{"compound": "BaAg2Ge2", "space_group": "I4/mmm", "system": "(103) surface", "method": "r2SCAN meta-GGA", "surface energy [J/m²]": 0.72}
{"compound": "KPaO3", "space_group": "Pm-3m", "system": "(110) surface", "method": "r²SCAN+rVV10", "surface energy [J/m²]": 1.21}
{"compound": "BaPt2", "space_group": "P6/mmm", "system": "(10-11) surface", "method": "DFT (PBE)", "surface energy [J/m²]": 0.87}
{"compound": "tetragonal CsNaRu3As3 (001)", "space_group": "P4mm, no. 99", "method": "r²SCAN+rVV10", "surface energy [J/m²]": 0.17}
{"compound": "LaRh2In", "space_group": "Fm-3m", "system": "(110) surface", "method": "DFT (PBE)", "surface energy [J/m²]": 0.73}
{"compound": "trigonal YMgGeI (0001)", "space_group": "P3m1, no. 156", "method": "r2SCAN meta-GGA", "remark": "perhaps lowered by a distortion", "surface energy [J/m²]": 0.11}
{"compound": "tetragonal CaHfPd2 (001)", "space_group": "P4/mmm, no. 123", "system": "another cut", "method": "r2SCAN meta-GGA", "surface energy [J/m²]": 1.28}
{"compound": "monoclinic Ca2NdMg4Ge4 (11-4)", "space_group": "C2/m, no. 12", "method": "r2SCAN meta-GGA", "remark": "perhaps lowered by a distortion", "surface energy [J/m²]": 0.74}
{"compound": "CeBe2N2", "space_group": "I4/mmm", "system": "(001) surface", "method": "r2SCAN meta-GGA", "surface energy [J/m²]": 1.10}
{"compound": "tetragonal AcPt2Si2 (201)", "space_group": "P4/nmm, no. 129", "method": "r2SCAN meta-GGA", "surface energy [J/m²]": 1.14}
{"compound": "tetragonal ReOsSi3 (102)", "space_group": "P-4c2, no. 116", "method": "r2SCAN meta-GGA", "surface energy [J/m²]": 1.56}
{"compound": "ThV2Si2", "space_group": "I4/mmm", "system": "(103) surface", "method": "r2SCAN meta-GGA", "surface energy [J/m²]": 1.69}